First-principles data

Ge₀.₁₉As₀.₃₄Te₀.₂₇Se₀.₂ glass; r2SCAN with HSE06's shift (remark: a learned potential made the glass; this method failed a lab check: Tauc gap, between like materials); calculated Tauc gap: 0.933 eV
Sn₀.₇₃Al₀.₂₇O₁.₈₇ glass; r²SCAN (remark: a learned potential made the glass); static dielectric constant: 13.2
Al₀.₅Si₀.₂₆Nb₀.₂₄O₁.₈₇ glass; r²SCAN (remark: a learned potential made the glass); static dielectric constant: 8.65
Sn₀.₁Ge₀.₂₆Se₀.₆₄ glass; r2SCAN with HSE06's shift (remark: a learned potential made the glass); refractive index at 1550 nm: 2.662
zirconium hafnium oxide glass (Hf/(Zr+Hf) = 0.17); r2SCAN+rVV10 (remark: a learned potential made the glass); density: 6.093 g/cm³; Young's modulus: 143 GPa; mean coordination of the cations: 6.50; mean bond length: 2.124 Å; formation energy: -3.67 eV/atom
Se-Sb glass (25 at.% Sb, balance Se); a learned potential; density: 4.965 g/cm³; number density: 33.34 atoms/nm³
glassy Fe₀.₇₈Si₀.₀₉B₀.₁₃; r²SCAN (remark: a learned potential made the glass); density: 7.126 g/cm³; mean coordination: 12.3; mean bond length: 2.513 Å; formation energy: -0.00869 eV/atom
Ge₀.₃₂Te₀.₃₄Se₀.₃₄ glass; r2SCAN with HSE06's shift (remark: a learned potential made the glass); refractive index at 1550 nm: 3.371